Calculated properties

1. TiN(111) with θ(O) = 1 at the next N sites and θ(H) = 1/3 on top of the O, reaction Ru(PhEt)(Et-chd) → C16H21Ru* + H* (by C-H scission; Ru(PhEt)(Et-chd) = (1-ethyl-1,4-cyclohexadiene)(ethylbenzene)ruthenium), 0.93 nm² cell, gas at 10 Pa: transition-state theory on optB88-vdW//r2SCAN+rVV10 (remark: r2SCAN+rVV10 missed its lab check on sticking probabilities; crowded by its periodic images; the product can fall back, so it assumes a further step that takes 1 s; with estimated vibrations) base-10 logarithm of the per-site net rate in s⁻¹ at 150 °C, assuming no competing reactions -31.9, base-10 logarithm of the per-site net rate in s⁻¹ at 250 °C, assuming no competing reactions -26.6, base-10 logarithm of the per-site net rate in s⁻¹ at 350 °C, assuming no competing reactions -24.9, base-10 logarithm of the per-site net rate in s⁻¹ at 450 °C, assuming no competing reactions -23.8
2. a-HfO2 (6.7 OH/nm²), reaction GeCl4 → GeCl3* + Cl*, 1.19 nm² cell: r2SCAN+rVV10 (remark: one patch of a glass that a learned potential made) Ge-O distance of the bond formed in the reaction, in the product geometry 1.81 Å, Cl-Hf distance of the bond formed in the reaction, in the product geometry 2.57 Å
3. clean W(110), bis(ethylcyclopentadienyl)ruthenium adsorbed on a full inhibitor layer of aniline (bound by aniline → C6H6N* + ½ H2; 2.7 per nm²), less one molecule per cell,, 1.48 nm² cell, gas at 10 Pa: transition-state theory on r2SCAN+rVV10 (remark: not checked against measurements; with estimated vibrations) log10 of the equilibrium fractional coverage by the intact molecule at 250 °C, ignoring reactions -4.5
4. clean Cu(111), bis(ethylcyclopentadienyl)ruthenium adsorbed on a full inhibitor layer of octylphosphonic acid (bound by OctPO3H2 → PC8H18O3* + ½ H2; 5.4 per nm²), 1.48 nm² cell: r2SCAN+rVV10 (remark: not checked against measurements) adsorption energy of the intact molecule, negative when bound -0.49 eV
5. methylated amorphous SiO2 (a model of SiOCH), with 2.8 Si-CH3 and 1.4 OH per nm², (1,3-cyclohexadiene)(methylcyclopentadienyl)iridium adsorbed on a full inhibitor layer of (dimethylamino)trimethylsilane (bound by SiMe3(NMe2) + H* → SiC3H9* + C2H7N; 0.7 per nm²), 1.45 nm² cell: r2SCAN+rVV10 (remark: not checked against measurements; one patch of a glass that a learned potential made; the slab may have a lower form) adsorption energy of the intact molecule, negative when bound -0.67 eV
6. clean Ru(0001), reaction Hf(MeCp)2Me2 → Hf(MeCp)2Me* + Me* (Hf(MeCp)2Me2 = dimethylbis(methylcyclopentadienyl)hafnium), 1.57 nm² cell, gas at 10 Pa: transition-state theory on r2SCAN+rVV10 (remark: this method missed its lab check on sticking probabilities; a higher saddle may lie on the way; a lower path may exist; other bonds change too; the adsorbed molecule has a nearly broken bond; with estimated vibrations) base-10 logarithm of the per-site net rate in s⁻¹ at 150 °C, assuming no competing reactions 4.1, base-10 logarithm of the per-site net rate in s⁻¹ at 250 °C, assuming no competing reactions 4.1, base-10 logarithm of the per-site net rate in s⁻¹ at 350 °C, assuming no competing reactions 4.0, base-10 logarithm of the per-site net rate in s⁻¹ at 450 °C, assuming no competing reactions 4.0